Simulation summary

monoclinic ordered ZnGeAs1.5P0.5 (C2) | DFT (r2SCAN) (remark: signs depend on the cell's orientation) | piezoelectric matrix element d34 (strain-charge form) -1.4 pC/N | piezoelectric matrix element d36 (strain-charge form) -0.6 pC/N
orthorhombic S1 Sn3 (Pmm2) | r²SCAN+rVV10 (remark: has imaginary modes) | most imaginary phonon frequency -91 cm^-1 | frequency of the highest phonon mode 233 cm^-1